r2SCAN+rVV10 gives Rb4Zr6CCl18 (C2/m, #12) an elastic stiffness constant C44 of 1.1 GPa, an elastic stiffness constant C55 of 6.9 GPa, an elastic stiffness constant C66 of 3.2 GPa, an elastic stiffness constant C15 of 2.0 GPa, an elastic stiffness constant C25 of -0.6 GPa and an elastic stiffness constant C35 of 0.1 GPa.
r2SCAN+rVV10 gives NaLiReBr6 (P-31c, #163) a maximum local spin magnetic moment μ_spin within a sphere of 1.96 Bohr magnetons.
r2SCAN gives Ta6NbIr (Cmmm) a mean atomic volume of 17.3 Å³ per atom.
r2SCAN+rVV10 gives C15H16N2O4 (P-1) a hull distance of 169 meV atom⁻¹, an E_coh of 4.98 eV per atom and a mass density of 1.50 g cm⁻³.